Ba2InGaO5 in Cm
functional: GGA-PBEsol
computed band gap: 1.92 eV

Cs3MgH5 in #140
functional: DFT-LDA
computed widest gap near the Fermi level: 2.211 eV
computed gap between filled and empty levels: 2.211 eV

D019 PuGa3, substitutional Zn on the Ga site, sublattice concentration 1/18
functional: GGA-PBEsol
remark: not the ground state
density of states within about 0.4 eV of the Fermi level: 1.822 states/eV per atom
spin polarisation near the Fermi level: 74.84 %
net spin moment of the cell: 32.03 μB
largest spin moment on one atom: 4.814 μB

V3Cu in #223, neutral missing Cu atom, simulation box of 32 atoms
functional: GGA-PBEsol
density of states within about 0.4 eV of the Fermi level: 1.413 states/eV per atom
net spin moment of the cell: 0.003 μB
largest spin moment on one atom: 0.000 μB
spin polarisation near the Fermi level: 0.09 %

WSi4C5 in R3m, Nb substituting for W, 1 in 4
functional: r2SCAN meta-GGA
density of states within about 0.4 eV of the Fermi level: 0.195 states/eV per atom

(001)-oriented β-lithium aluminum hydride surface, 5.2 Å slab
functional: HSE06 hybrid DFT
distance between the film's outermost nuclei: 4.333 Å
shortest distance between two atoms: 1.628 Å

Sc2AgGa in #123, substitutional Sn on the Ga site, sublattice concentration 1/8
functional: HISS
density of states within about 0.4 eV of the Fermi level: 0.436 states/eV per atom

TaNbWAl9 in Fmm2
functional: optB88-vdW
density of states within about 0.4 eV of the Fermi level: 0.329 states/eV per atom

(010)-oriented NbPtGe surface in #62, 5.9 Å slab
functional: MACE-MPA-0 (machine-learned potential)
surface energy: 1.78 J/m²

KNaAuAsO4 in I-4
functional: HSE06 hybrid DFT
computed band gap: 1.86 eV

Au4Ag3Al in #123, neutral missing Au atom (13-fold site), pure-element reservoirs, 32-atom supercell
functional: r2SCAN meta-GGA
formation energy: 0.70 eV

Zn3S2Te in #156, substitutional Se on the Te site, sublattice concentration 1/4
functional: r2SCAN meta-GGA
lattice constant a: 3.960 Å
lattice constant c: 9.702 Å
mean distance from the doped site to its 4 nearest neighbours: 2.435 Å
change in volume per atom: -2.107 %

Fe7Ni2, slab model of the (0001) surface, ~7 Å slab cut parallel to {111} of the cubic parent structure, with Ru occupying the outermost Fe sites
functional: HISS
density of states within about 0.2 eV of the Fermi level: 0.214 states/eV per atom
spin polarisation near the Fermi level: 1.23 %
largest spin moment on one atom: 3.318 μB

tantalum diarsenide (TaAs2) in #12, neutral Ta antisite on the As site (5-fold site), 36-atom supercell, As-rich conditions
functional: MACE-MPA-0 (machine-learned potential)
remark: doubtful
formation energy: 4.02 eV

BaIrAlO6 in P312, (11-20) surface, 7.6 Å film
functional: HSE06 hybrid DFT
remark: doubtful: it includes the strain energy of another functional's geometry
surface energy: 0.62 J/m²

germanium diarsenide (GeAs2) in #55, freestanding sheet, 1L
functional: DFT-LDA
mean electron effective mass: 0.20 electron masses